Crystal	Symmetry	Theory	Remark	ΔHf [eV/atom]
La2Ni4ZnAl3	P-4m2	vdW-DF	doubtful: it includes the strain energy of another functional's geometry	-0.5
AuIF6	No. 225	HSE06	doubtful: it includes the strain energy of another functional's geometry	-1.2
tantalum cobalt nickel silicide Ta2CoNiSi4	No. 6	r2SCAN	-	-0.4
MnCoIn	I4mm	LDA	-	0.2